Crystal; Space group; Functional; Result
AuZn₆Ga₁₂; R3̄; r2SCAN; "ε2^inter(0.5 eV) 189; ε2^inter(0.75 eV) 128; ε2^inter(1 eV) 95; ε2^inter(1.25 eV) 72; ε2^inter(1.5 eV) 54; ε2^inter(2 eV) 32"
Tl₃YNp₂Te₆; C2/m; r2SCAN+rVV10 shifted to the HSE06 gap; "refractive index along c* at a wavelength of 589 nm 3.26; refractive index along the b axis at 589 nm 3.54; index of refraction for a-polarized light (589 nm) 4.39"
Pd₅Cu₂Sn; I4/mmm; r2SCAN; ΔHf -0.24 eV per atom
VO(PO₄); P2₁/c; r2SCAN; electron effective mass m* 2.60 m₀